Computed values

1. CuCrOS in Pm, +2.4% shear strain between [010] and [100]: PBEsol max. atomic spin moment m_s 2.707 Bohr magnetons, strain-induced change in total energy 1.271 meV atom⁻¹, shear stress τ 1.349 GPa
2. NiGa2S4 in C2/m, +1.5% uniaxial strain along [010], other dimensions held: TPSS max. atomic spin moment m_s 1.236 Bohr magnetons
3. SrCu2B2O6 in I4/mcm: mBJ (remark: not the ground state; doubtful) max. atomic spin moment m_s 0.755 Bohr magnetons
4. CsCrP2Se7 in C2, +0.5% uniaxial strain along [100]: PBEsol max. atomic spin moment m_s 2.870 Bohr magnetons
5. ZnCrF6 in R-3, on the lattice of ZnPtF6: PBE max. atomic spin moment m_s 1.978 Bohr magnetons
6. FeBi2O4 in P4/ncc: PBE+U max. atomic spin moment m_s 3.730 Bohr magnetons
7. CdMnSe2 in Cm: LDA max. atomic spin moment m_s 4.537 Bohr magnetons
8. LiFeCO4 in Pnma: r²SCAN max. atomic spin moment m_s 4.110 Bohr magnetons